{"formula": "HfZr3C3N", "sg": "R3m", "case": "+0.8% biaxial strain in the (11-20) plane", "xc": "PET-OMat-S (machine-learned potential)", "E(ε) − E(0) [meV per atom]": 2.397, "mean in-plane stress σ_∥ (positive = tensile) [GPa]": 3.755}
{"formula": "HfSnGe4Si2O16", "sg": "Cm", "case": "-2% biaxial strain in the (100) plane", "xc": "PET-OMAD-S (machine-learned potential)", "E(ε) − E(0) [meV per atom]": 12.65, "mean in-plane stress σ_∥ (positive = tensile) [GPa]": -10.71}